First-principles data

| crystal | symmetry | method | n(Ag 4d) per atom summed over filled states | Ag 4d-band center vs. E_F (occupied states) [eV] | n(Au 5d) per atom summed over filled states | Au 5d-band center vs. E_F (occupied states) [eV] | n(Al 3p) per atom summed over filled states | Al 3p-band center vs. E_F (occupied states) [eV] |
|---|---|---|---|---|---|---|---|---|
| Ca2AgAu4Al3 | P-4m2, tetragonal | DFT (r2SCAN) | 9.8 | -4.89 | 9.7 | -5.31 | 2.6 | -3.15 |